r2SCAN gives Ti3TaGa2N2 (space group No. 156) an electrons per atom (filled shells, Ti 3d) of 2.7, a band centre from the Fermi level (filled shells, Ti 3d) of -2.71 eV, an electrons per atom (filled shells, Ta 5d) of 3.7, a band centre from the Fermi level (filled shells, Ta 5d) of -3.51 eV, an electrons per atom (filled shells, Ga 4s) of 1.2 and a band centre from the Fermi level (filled shells, Ga 4s) of -6.59 eV.